Simulation summary

Hf replacing Zn at the 180° (21-30) DW in wurtzite-phase ZnO, IDB* wall with one kink per 2.5 unit cells, moving by kink propagation, q = +2, wall area per defect 89 Å² by PBEsol on r2SCAN+rVV10 geometries (remark: not checked against measurements; uncorrected for its images' field, which can attract the wall) → activation energy for the domain wall to step through the defect (easier direction) 0.101 eV, activation energy for the domain wall to step through the defect (harder direction) 0.103 eV, overall energy barrier for the domain wall to pass the defect, easier direction 0.770 eV, E_a for domain-wall motion past the defect (overall, hard direction) 0.771 eV